Calculated properties

With RPBE on rescaled r2SCAN geometries, we obtain for cleavage fracture on a (110) plane decorated with Cu_Ni substitutional defects in NiAl (Pm$\bar{3}$m, No. 221) (Cu at 2.16 atoms per nm² = 1 per 4 primitive cells of the plane, no net charge, fracture between atomic planes spaced 2.02 Å, Ni+Al-terminated on both sides) (remark: not checked against measurements) a segregation energy per Cu atom from the bulk to the relaxed fracture surface (negative for an embrittler) of -0.37 eV, a change in relaxed work of separation ΔW$_{sep}$/W$_{sep}$,0 relative to the pure crystal of -4.3 % and an ideal work of separation to form two relaxed surfaces of 2.75 J/m^2.